When Ca2Cs2F7Rb (space group I4/mmm) is calculated with r²SCAN, the mean electron effective mass is 0.52 m_e.